compound	space group	system	method	result
NbS₃TeW	Pm, No. 6	-	rVV10	density of states within about 0.4 eV of the Fermi level 0.512 states/eV per atom
VFe4Ga3	I4/mmm	neutral Ga vacancy (site 2 of 2), 32-atom cell	v2-sregTM	density of states within about 0.4 eV of the Fermi level 0.691 states/eV per atom; spin polarisation near the Fermi level -22.27 %; net spin moment of the cell 9.503 μB; largest spin moment on one atom 1.887 μB
Ag₄Au₅In₂	Pbam, No. 55	-	r²SCAN	lowest optical phonon at the zone centre (negative if imaginary) 18.48 cm⁻¹
Ag₂CaIn	-	thin film exposing the (101̄0) face, ~8 Å thick, indexed on the ordered crystal's axes, outermost Ag replaced by Cd	BEEF-vdW	work function 3.6 eV
Ag₈Cu	C2/m, No. 12	-	PBEsol	density of states within about 0.2 eV of the Fermi level 0.264 states/eV per atom
Ge₆PbSi₅	P3m1, No. 156	-	r²SCAN	lattice constant a 3.977 Å; lattice constant c 19.96 Å
HfTa2AlC2	P63/mmc	-	optPBE-vdW	density of states within about 0.4 eV of the Fermi level 0.287 states/eV per atom
Ag₉Au₃Sn₄	P3m1, No. 156	-	HSE03+SOC	density of states within about 0.4 eV of the Fermi level 0.261 states/eV per atom